Calculated properties

4H-SiC, Sc_Si–Ti_Si, 4H structure, charge state -1, at the silicon site coordinated by 4 carbon atoms at 1.88 to 1.89 Å
functional: r2SCAN
remark: such values missed their lab check
initial-state C 1s binding-energy shift from the perfect crystal (one atom 1.3 Å from the defect's centre): -1.33 eV
initial-state C 1s binding-energy shift from the perfect crystal (one atom 2.5 Å from the defect's centre, the lower in value of 2 sorts there): -0.75 eV
initial-state C 1s binding-energy shift from the perfect crystal (one atom 2.5 Å from the defect's centre, the higher in value of 2 sorts there): -0.69 eV
initial-state C 1s binding-energy shift from the perfect crystal (one atom 2.6 Å from the defect's centre, the lower in value of 2 sorts there): -1.32 eV
initial-state C 1s binding-energy shift from the perfect crystal (one atom 2.6 Å from the defect's centre, the higher in value of 2 sorts there): -1.22 eV
initial-state Si 2p binding-energy shift from the perfect crystal (one atom 2.7 Å from the defect's centre, the lower in value of 2 sorts there): -0.53 eV